{"compound": "Hf₄Ni₇PdSn₄", "space_group": "P-43m, no. 215", "method": "PET-OMat-S (machine-learned potential)", "volume [Å³/atom]": 16}
{"compound": "Ag₂CuMg", "space_group": "I-4m2, no. 119", "method": "EAM (force field)", "volume [Å³/atom]": 17}
{"compound": "Na5HCl3F", "space_group": "Cm", "method": "PBEsol", "volume [Å³/atom]": 19}
{"compound": "S₉Sb₂Si₃", "space_group": "P6₃/m, no. 176", "method": "HSE06", "volume [Å³/atom]": 27}
{"compound": "HfTa4Ti3Si4", "space_group": "Amm2", "method": "MACE-MPA-0 (machine-learned potential)", "volume [Å³/atom]": 16}
{"compound": "Mg₆SSe₄Te", "space_group": "Cm, no. 8", "method": "SCAN+rVV10", "volume [Å³/atom]": 26}
{"compound": "MgLaNS", "space_group": "Pmc21", "method": "MACE-MPA-0 (machine-learned potential)", "volume [Å³/atom]": 20}
{"compound": "Bi₃In₄SbSn₄", "space_group": "P3m1, no. 156", "method": "r2SCAN", "volume [Å³/atom]": 31}
{"compound": "Ga4Se3S", "space_group": "Cm", "method": "rev-vdW-DF2", "volume [Å³/atom]": 24}
{"compound": "Al₂CaCu₂", "space_group": "P4/nmm, no. 129", "method": "PET-OMAD-S (machine-learned potential)", "volume [Å³/atom]": 17}
{"compound": "GeHfO₆Zn₂", "space_group": "R3, no. 146", "method": "rMS-RPBEl", "volume [Å³/atom]": 11}
{"compound": "Cl₃Fr₄I₃K₂", "space_group": "P-3m1, no. 164", "method": "PET-MAD-S 1.6 (machine-learned potential)", "volume [Å³/atom]": 47}
{"compound": "Al₄B₄CrMn₃", "space_group": "Cm, no. 8", "method": "PBEsol", "volume [Å³/atom]": 11}
{"compound": "C₂In₂VZr₃", "space_group": "P3m1, no. 156", "method": "r2SCAN", "volume [Å³/atom]": 17}
{"compound": "Mg5PdIn2", "space_group": "I4/mmm", "method": "r2SCAN", "volume [Å³/atom]": 20}
{"compound": "Mg5Ni", "space_group": "P4/mmm", "method": "r2SCAN+rVV10", "volume [Å³/atom]": 19}
{"compound": "CsS₃Sn", "space_group": "P-1, no. 2", "method": "HSE06", "volume [Å³/atom]": 33}
{"compound": "AgCuF₈Ti", "space_group": "P3m1, no. 156", "method": "r2SCAN", "volume [Å³/atom]": 13}
{"compound": "BaRhZn2", "space_group": "R3m", "method": "r2SCAN", "volume [Å³/atom]": 24}
{"compound": "Cu₅Ta", "space_group": "P4/mmm, no. 123", "method": "EAM (force field)", "volume [Å³/atom]": 13}
{"compound": "AlIn3N4", "space_group": "Pm-3m", "method": "SevenNet-0 (machine-learned potential)", "volume [Å³/atom]": 12}
{"compound": "F₈SrY₂", "space_group": "C2/m, no. 12", "method": "PBEsol", "volume [Å³/atom]": 13}
{"compound": "Hf3TiS2Se6", "space_group": "C2/m", "method": "HSE06+D3", "volume [Å³/atom]": 24}
{"compound": "AcClS", "space_group": "F-43m, no. 216", "method": "PET-OMat-S (machine-learned potential)", "volume [Å³/atom]": 29}